Crystal & Space group & Theory & Mean atomic volume [Å^3/atom] \\
\hline
ordered PSe$_{0.75}$S$_{0.25}$ & Cmc2$_{1}$, orthorhombic & r²SCAN+D4 & 28 \\
Ta$_{3}$O$_{7}$F & Cmmm, orthorhombic & r²SCAN & 14 \\
CsFe$_{2}$O$_{4}$ & P6$_{3}$22, hexagonal & r²SCAN & 18 \\
TiFe$_{2}$Ir & F$\bar{4}$3m, cubic & r²SCAN & 13 \\